DFT results

According to ωB97M-V/SMD//B3LYP-D4 with no outer waters, aqueous [VO(C2H3O2)(H2O)4]⁺ (distorted octahedral, doublet, ligand bound by 1 carboxyl O; ligand, in any protonation state: acetate) has a V–O(carboxyl) Wiberg bond index of 0.47, a WBI(V–O_oxo) of 2.12, a minimum vanadium–water Wiberg bond index of 0.15 and a greatest V–Ow Wiberg index among the water ligands of 0.38.